Calculations on RuSeF (space group P3m1) (on the lattice of RuSF) with r2SCAN-L yield a density of states within about 0.2 eV of the Fermi level of 0.516 states/eV per atom, a mean Fermi velocity of 1.055 10⁵ m/s, a spin polarisation near the Fermi level of -98.60 % and a largest spin moment on one atom of 0.925 μB.
Calculations on trigonal Sr₃Al₂MoO₉ (space group P3̄m1, No. 164) with hybrid DFT (HSE06) yield a calculated band gap of 2.6 eV.